Computed values

Formula  Symmetry  Functional  Result
W3Mn3C  Fd-3m  DFT-r2SCAN  field gradient Vzz (W) -12.1 ×10²¹ V/m²; field gradient's asymmetry (W) 0.96; field gradient Vzz (C) 0.12 ×10²¹ V/m²; field gradient's asymmetry (C) 0.00
SrBiO₃  C2/c, #15  DFT-r2SCAN  field gradient Vzz (Sr) -5.75 ×10²¹ V/m²; field gradient's asymmetry (Sr) 0.97; quadrupole coupling size (Sr) 42.4 MHz; highest NQR line (Sr) 6.50 MHz
La₇RuCl₁₂  R3̄, #148  r2SCAN+rVV10  field gradient Vzz (Ru) -3.18 ×10²¹ V/m²; field gradient's asymmetry (Ru) 0.00; quadrupole coupling size (Ru) 35.4 MHz; highest NQR line (Ru) 10.6 MHz
Cu₂Au₃In  Cmmm, #65  DFT-r2SCAN  field gradient Vzz (In) 3.89 ×10²¹ V/m²; field gradient's asymmetry (In) 0.34; quadrupole coupling size (In) 72.6 MHz; highest NQR line (In) 12.0 MHz